We ran PBE+D3(BJ) on In2SbBi (space group P4mm) and found that its electronic DOS in a window of about ±0.2 eV centered on the Fermi energy is 0.264 states/eV per atom and its average band velocity magnitude at EF is 6.534 10⁵ m/s.

When a (101)-oriented surface of ThCr2Si2-type BaRh2As2 (11.5-Å-thick slab) is calculated with DFT (PBEsol), the electronic DOS in a window of about ±0.2 eV centered on the Fermi energy is 0.515 states/eV per atom.

We ran revPBE on a film with its surfaces parallel to the (111) planes of aluminum (thickness ~9 Å, In replacing the outermost Al atoms) (remark: doubtful) and found that its electronic DOS in a window of about ±0.2 eV centered on the Fermi energy is 0.357 states/eV per atom.

When a (010)-oriented surface of HfPtGe2 (space group Pmn2_1) (11.7-Å-thick slab) is calculated with DFT (PBE), the electronic DOS in a window of about ±0.2 eV centered on the Fermi energy is 0.558 states/eV per atom.